Simulation summary

## O_3≡Si• defect near the SiO2/Si(001) interface (model 3), 3.6 Å into the amorphous SiO2 from interface 2, total charge 0, reaction: Si-H + H2O → Si-OH + H2
r2SCAN results
remark: one path at one site in one model; not checked against measurements
energy of the reaction's starting structure, taking the isolated uncharged passivated site plus H2O in vacuum as zero: -0.29 eV
TS energy vs. isolated neutral passivated site + H2O(g): 1.22 eV
E_FS relative to isolated neutral passivated site + H2O(g): -0.98 eV

## a Si dangling bond (backed by two Si and one O) near the interface of HfSiO4 on Si(001), 0.6 Å into the Si from interface 2, the lower (001) face of Si against HfSiO4, total charge 0, reaction: Si-F + H2O → Si-OH + HF
r2SCAN+rVV10 results
remark: one path at one site in one model; not checked against measurements
energy of the reaction's starting structure, taking the isolated uncharged passivated site plus H2O in vacuum as zero: -0.99 eV
TS energy vs. isolated neutral passivated site + H2O(g): 0.96 eV
E_FS relative to isolated neutral passivated site + H2O(g): -0.06 eV

## a Si dangling bond (backed by two O and one Si) near the interface of SiO2 on Si0.75Ge0.25(110) strained to Si, 1.4 Å into the amorphous SiO2 from interface 1, total charge 0, reaction: Si-Cl + H2O → Si-OH + HCl
r2SCAN+rVV10 results
remark: one path at one site in one model; not checked against measurements
energy of the reaction's starting structure, taking the isolated uncharged passivated site plus H2O in vacuum as zero: -0.47 eV
E_FS relative to isolated neutral passivated site + H2O(g): -0.50 eV